At the HISS level, N on Si's site with added H near the interface of Si3N4 on Si(001) (2.1 Å into the Si from interface 1) (remark: one site in one model; includes a wider rearrangement of the stack; not checked against measurements) shows an energy released on binding a free H atom, with the defect in charge state +1 both before and after of 2.48 eV, an energy released on binding a free H atom, with the defect in charge state 0 both before and after of 3.68 eV, an energy released on binding a free H atom, with the defect in charge state -2 both before and after of 2.34 eV, a binding energy E_b with respect to a free H atom (E_F at the Si VBM, E_b > 0 if bound) of 3.04 eV, a binding energy E_b with respect to a free H atom (E_F at Si mid-gap, E_b > 0 if bound) of 3.68 eV and an energy gained on binding a free hydrogen atom when the Fermi level lies at the conduction band minimum of silicon of 3.47 eV.

At the r²SCAN level, C on O's site with added H near the interface of amorphous Al2O3 on amorphous InGaZnO4 (1.2 Å into the amorphous InGaZnO4 from interface 1) (remark: one site in one model; its depth differs with its charge; not checked against measurements) shows an energy released on binding a free H atom, with the defect in charge state -1 both before and after of 3.24 eV.

According to r²SCAN, Sn_Ga-H complex near the a-Al₂O₃/a-InGa₃Zn₂O₈ interface (d_int = 0.7 Å (in a-InGa₃Zn₂O₈, from interface #1)) (remark: one site in one model; its depth differs with its charge; not checked against measurements) has an energy released on binding a free H atom, with the defect in charge state +1 both before and after of 2.38 eV.

According to r²SCAN, Si on Ga's site with added H near the interface of Al2O3 on cation-terminated In0.5Ga0.5As(001) (In₀.₅Ga₀.₅As side, 3.7 Å from interface 1, i.e. the upper (001) face of In₀.₅Ga₀.₅As with cation termination meeting Al₂O₃) (remark: one site in one model; the passivant doesn't stay bonded at the defect; includes a wider rearrangement of the stack; not checked against measurements) has a binding energy relative to an isolated H atom (positive if bound) with the Fermi level at the valence band maximum of In₀.₅Ga₀.₅As of 1.73 eV, a H binding energy relative to the gas-phase atom (positive when bound, E_F midway between the VBM and CBM of In₀.₅Ga₀.₅As) of 1.63 eV and a binding energy with respect to free atomic hydrogen for a Fermi level at the In₀.₅Ga₀.₅As conduction-band edge (positive means favourable) of 1.54 eV.

According to HISS, a Si dangling bond (backed by three N) with added H near the interface of Si3N4 on the polar faces of Al0.25Ga0.75N (1.0 Å into the amorphous Si3N4 from interface 2, the N face, (000-1), of Al0.25Ga0.75N against Si3N4) (remark: one site in one model; a lower structure may be missing; not checked against measurements) has a H binding energy relative to the gas-phase atom (positive when bound, E_F midway between the VBM and CBM of Al₀.₂₅Ga₀.₇₅N) of 2.75 eV and a binding energy with respect to free atomic hydrogen for a Fermi level at the Al₀.₂₅Ga₀.₇₅N conduction-band edge (positive means favourable) of 3.45 eV.

According to HISS, a V_O–H complex near the m-HfO₂(001)/a-SiO₂ interface (located in the monoclinic-phase HfO₂, 2.5 Å off interface #1) (remark: one site in one model; a nearby site is lower; a lower state of another sort isn't counted; not checked against measurements) has an energy released on binding a free H atom, with the defect in charge state +1 both before and after of 3.71 eV.

According to HISS, N_Si associated with H near the interface between SiO₂ and Si(001), model 3 (in the silicon, 7.3 Å away from interface 1) (remark: one site in one model; not checked against measurements) has an energy released on binding a free H atom, with the defect in charge state +1 both before and after of 2.37 eV.

According to r²SCAN, In vacancy with added H near the amorphous HfO₂/amorphous In₂O₃ interface (d_int = 0.8 Å (in a-In₂O₃, from interface #1)) (remark: one site in one model; the carrier is trapped on other atoms nearby; not checked against measurements) has an energy released on binding a free H atom, with the defect in charge state 0 both before and after of 4.69 eV.